DFT results

Q: What does DFT-PBE give for HfCaSiO5 (space group #2)?
A: The net magnetic moment is 0.0 μB per atom.

Q: What does DFT-r2SCAN give for Al3Ni4Si2 (space group #166)?
A: The net magnetic moment is 0.0 μB per atom.

Task: estimate the DFT-r2SCAN result for thallium nickelate (space group #62).
Answer: net magnetic moment 0.2 μB per atom

Task: estimate the DFT-r2SCAN result for ZnPrCsTe3 (space group #63) (remark: 4f moments left out).
Answer: net magnetic moment 0.0 μB per atom

Task: estimate the DFT-r2SCAN result for Au2MgLu (space group #225).
Answer: net magnetic moment 0.0 μB per atom

Q: What does DFT-r2SCAN give for Li4O(O2) (space group R-3m)?
A: The net magnetic moment is 0.0 μB per atom.

Q: What does DFT-PBE give for CsCoSn2S6 (space group P-31m)?
A: The net magnetic moment is 0.0 μB per atom.

Q: What does DFT-r2SCAN give for Zn2SrAs2 (space group #194)?
A: The net magnetic moment is 0.0 μB per atom.